Within PBE+D3, MgZn5O6 in P3m1, #156 (+2% isotropic strain within the (0001) plane) (remark: doubtful: the differences between the cells may be largely numerical noise or rounding) is found to have an orientationally averaged effective hole mass (harmonic average) of 0.664 m_e.